When C on Se's site in Ge4Se3S [P-1] (an ordered alloy, on the 2i site with 3 Ge neighbours at a mean 2.57 Å, in the growth that favours it most, with chemical potentials relative to the elements of 0 eV for C and -0.48 eV for Se) is calculated with r2SCAN+rVV10 with HSE06 band edges (remark: not checked against measurements), the formation energy at the VBM for charge state 0 is 3.56 eV, the formation energy at the VBM for charge state -1 is 3.81 eV, the formation energy at the VBM for charge state -2 is 4.11 eV and the energy of defect formation with the Fermi level at the gap centre is 2.65 eV.
When interstitial Cr in 3C-SiC [F-43m] (in the growth that favours it most, with chemical potentials relative to the elements of -0.01 eV for Cr) is calculated with r2SCAN with HSE06 band edges (remark: a lower state may be missing; not checked against measurements), the formation energy at the VBM for charge state +2 is 3.30 eV, the formation energy at the VBM for charge state +1 is 4.16 eV and the energy of defect formation with the Fermi level at the gap centre is 5.27 eV.
We ran r2SCAN with HSE06 band edges on an interstitial Au atom (Au_i) in CuAu-I GaAlAs2 (ordered phase of the alloy, optimal growth conditions for incorporation, Au chemical potential 0 eV relative to its elemental reference) (remark: a lower state may be missing; not checked against measurements) and found that its formation energy at the VBM for charge state +1 is 1.51 eV, its formation energy at the VBM for charge state 0 is 2.96 eV, its formation energy at the VBM for charge state -1 is 4.07 eV and its energy of defect formation with the Fermi level at the gap centre is 2.43 eV.
We ran r2SCAN with HSE06 band edges on Er replacing Ga (Er_Ga) in β-Ga2O3 (Wyckoff 4i, first shell of 6 O, mean neighbour distance 2.00 Å, at the chemical-potential limit most favourable to the defect (Er: -4.95 eV, Ga: -0.17 eV, zero = pure element)) (remark: the guest's 4f shell is frozen; not checked against measurements) and found that its formation energy at the VBM for charge state 0 is 1.32 eV and its energy of defect formation with the Fermi level at the gap centre is 1.32 eV.
We ran HSE06 on interstitial F in monoclinic ZrO2 [P21/c] (with the pure elements as reservoirs) (remark: a lower state may be missing; the guest may have taken a host atom's site; not checked against measurements) and found that its formation energy at the VBM for charge state +3 is -4.01 eV and its formation energy at the VBM for charge state +1 is -2.34 eV.
We ran r2SCAN+rVV10 with HSE06 band edges + a hydrogenic model with r2SCAN's band mass on Li on Cd's site in wurtzite CdSe [P63mc] (in the growth that favours it most, with chemical potentials relative to the elements of -2.13 eV for Li and -1.45 eV for Cd) (remark: not checked against measurements) and found that its formation energy at the VBM for charge state 0 is 1.14 eV.
We ran r2SCAN with HSE06 band edges on an interstitial C atom (C_i) in t-HfO2 (under the most favourable growth conditions for the dopant, Δμ_C = 0 eV relative to the elemental phase) (remark: a lower state may be missing; not checked against measurements) and found that its formation energy at the VBM for charge state +4 is -8.45 eV, its formation energy at the VBM for charge state +3 is -4.05 eV, its formation energy at the VBM for charge state +2 is -1.62 eV, its formation energy at the VBM for charge state +1 is 2.60 eV, its formation energy at the VBM for charge state 0 is 6.29 eV and its energy of defect formation with the Fermi level at the gap centre is 4.28 eV.
When Ru replacing In (Ru_In) in InAs (under the most favourable growth conditions for the dopant, Δμ_Ru = -0.34 eV and Δμ_In = -0.19 eV relative to the elemental phases) is calculated with r2SCAN+rVV10 with HSE06 band edges (remark: not checked against measurements), the formation energy at the VBM for charge state +1 is 1.90 eV and the energy of defect formation with the Fermi level at the gap centre is 2.11 eV.
We ran r2SCAN with HSE06 band edges on Al replacing Si (Al_Si) in zircon-type HfSiO4 (under the most favourable growth conditions for the dopant, Δμ_Al = -6.62 eV and Δμ_Si = -7.1 eV relative to the elemental phases) (remark: not checked against measurements) and found that its formation energy at the VBM for charge state -1 is 3.44 eV and its energy of defect formation with the Fermi level at the gap centre is -0.18 eV.
We ran HSE06 on interstitial P in InAl7N8 [Cm] (an ordered alloy, with the pure elements as reservoirs) (remark: a lower state may be missing; the guest may have taken a host atom's site; an unsure finite-size correction; not checked against measurements) and found that its formation energy at the VBM for charge state +5 is -2.75 eV.
When La replacing Ga (La_Ga) in GaN (under the most favourable growth conditions for the dopant, Δμ_La = -2.21 eV and Δμ_Ga = -0.27 eV relative to the elemental phases) is calculated with r2SCAN with HSE06 band edges (remark: not converged with the cell's size; not checked against measurements), the formation energy at the VBM for charge state +1 is 2.13 eV, the formation energy at the VBM for charge state 0 is 2.48 eV and the energy of defect formation with the Fermi level at the gap centre is 2.48 eV.
When As on Mg's site in MgO [Fm-3m] (in the growth that favours it most, with chemical potentials relative to the elements of 0 eV for As and -3.64 eV for Mg) is calculated with r2SCAN with HSE06 band edges (remark: an unsure finite-size correction; not checked against measurements), the formation energy at the VBM for charge state +3 is -5.39 eV and the formation energy at the VBM for charge state -3 is 22.76 eV.
When C replacing O (C_O) in HfZrO4 [P-1] (at the 2i position of the ordered alloy, a site surrounded by 1 Hf, 2 Zr and 1 O atoms at 2.20 Å on average, with chemical potentials set to their elemental values) is calculated with HSE06 (remark: not checked against measurements), the formation energy at the VBM for charge state 0 is 9.20 eV, the formation energy at the VBM for charge state -1 is 12.46 eV and the formation energy at the VBM for charge state -2 is 15.88 eV.
When W on Si's site in Si2ON2 [Cmc21] (in the growth that favours it most, with chemical potentials relative to the elements of 0 eV for W and -1.48 eV for Si) is calculated with r2SCAN with HSE06 band edges (remark: an unsure finite-size correction; not checked against measurements), the formation energy at the VBM for charge state -3 is 19.23 eV and the formation energy at the VBM for charge state -4 is 26.70 eV.
We ran r2SCAN with HSE06 band edges on Al replacing Sn (Al_Sn) in rutile SnO2 [P4_2/mnm] (under the most favourable growth conditions for the dopant, Δμ_Al = -6.62 eV and Δμ_Sn = -3.41 eV relative to the elemental phases) (remark: the defect may not keep this charge in a larger cell; not checked against measurements) and found that its formation energy at the VBM for charge state +2 is 2.58 eV.
When O replacing N (O_N) in h-BN (under the most favourable growth conditions for the dopant, Δμ_O = -4.17 eV and Δμ_N = -2.61 eV relative to the elemental phases) is calculated with r2SCAN+rVV10 with HSE06 band edges + a polaron self-interaction correction (remark: not checked against measurements), the formation energy at the VBM for charge state 0 is 2.70 eV.